| Formula | Space group | Case | Theory | Remark | Result |
|---|---|---|---|---|---|
| tetragonal Ti₃CrRu₄ | P4/mmm, #123 | neutral vacancy on the chromium sublattice (V_{Cr}), 32-atom supercell | PBEsol | doubtful | net spin moment of the cell 1.715 μB |
| orthorhombic SrAuP | Pmmm, #47 | - | LDA | - | density of states within about 0.4 eV of the Fermi level 0.251 states/eV per atom |
| monoclinic Sc₄SbS₂ | P2₁/m, #11 | boron atom occupying a sulfur lattice site (B_{S}), 1 in every 8 substituted | r²SCAN | - | density of states within about 0.4 eV of the Fermi level 0.550 states/eV per atom |
| monoclinic ordered In₀.₅Ga₀.₅S(010) | C2/c, #15 | 11.9 Å thick layer | r²SCAN | - | surface energy 0.28 J/m2 |
| monoclinic Sr₂IrGa₂ | C2/m, #12 | - | HSE06 | doubtful: it includes the strain energy of another functional's geometry | energy of formation -0.48 eV/atom |
| Rb2LaNb2O7Cl | P4/mmm | N substituting for O (6-fold site), 14.3% N | r²SCAN | - | net spin moment of the cell 1 μB |
| tetragonal MgRuGa | I4mm, #107 | - | PBEsol | - | elastic Debye temperature 392.8 K |
| tetragonal TaVGe(100) | P4/nmm, #129 | 3.6 Å thick layer | PBEsol | - | density of states within about 0.2 eV of the Fermi level 1.027 states/eV per atom |
| rhombohedral SnGeSeTe(010) | R3m, #160 | 10.4 Å thick layer | LDA | - | calculated smallest direct gap 0.574 eV |
| rhombohedral Mg₄PdZn₂ | R3̄m, #166 | indium atom occupying a magnesium lattice site (In_{Mg}) (7-fold site), 1 in every 16 substituted | r²SCAN | - | density of states within about 0.4 eV of the Fermi level 0.316 states/eV per atom |
| CrFePt6 | P4/mmm | - | PBEsol | - | volume 14.4 Å³/atom |
| rhombohedral BaSrSe₂O₈ | R3̄, #148 | - | WC | - | calculated widest gap near the Fermi level 4.099 eV; calculated gap between filled and empty levels 4.099 eV |
| triclinic SrPt₂In₂ | P1̄, #2 | lead atom occupying an indium lattice site (Pb_{In}) (4-fold site), 1 in every 12 substituted | r2SCAN+rVV10+SOC | - | density of states within about 0.4 eV of the Fermi level 0.453 states/eV per atom |
| Ti2GaC MAX phase | P63/mmc | N substituting for C, 1 in 8 | HSE06 | - | substitution energy -1.87 eV |
| IrIn3 | Cmcm | (010) surface, 9.6 Å film | PBEsol | - | density of states within about 0.2 eV of the Fermi level 0.518 states/eV per atom |
| hexagonal Zr₃InN₂ | P6₃/mmc, #194 | neutral vacancy on the zirconium sublattice (V_{Zr}) (3-fold site), 36-atom supercell | SG4 | - | density of states within about 0.4 eV of the Fermi level 0.428 states/eV per atom |